Task: estimate the HSE06 result for the Sc(Zn) defect in zinc-blende ZnS (space group F-43m, cubic) (charge-state-specific ground-state geometry) (remark: not checked against measurements).
Answer: one third of the trace of the isotropic elastic dipole tensor, Tr(P)/3, in the +1 charge state with the Fermi energy at the valence-band edge (positive if the defect expands the lattice) 6.0 eV